RPBE//rev-vdW-DF2 gives the reaction Ru(Me-amd)2(CO)2* → Ru(CH3NC(CH3)NCH2)(Me-amd)(CO)2* + H* on Ru(10-15) precovered with 5.9 O per nm² (1.69 nm² cell, Me-amd: N,N'-dimethylacetamidinate) (remark: the layer rearranges into a higher form than its reference, and a lower one may exist; the search may have missed a lower arrangement of the layer) a transition-state energy referenced to the vapor-phase reactant of 1.45 eV.
rev-vdW-DF2 gives Al(CH3)3(a) → Al(CH3)2(a) + CH3(a) on fluorine-precovered rhodium (111) at 9.9 F nm⁻² (1.01 nm² surface supercell) (remark: this method missed its lab check on clean surfaces' barriers; only an estimate, as no saddle converged; a reactant or product has no intact minimum) a transition-state energy referenced to the vapor-phase reactant of -4.11 eV and a change in apparent activation energy relative to the clean surface, both measured from the gas phase of -1.89 eV.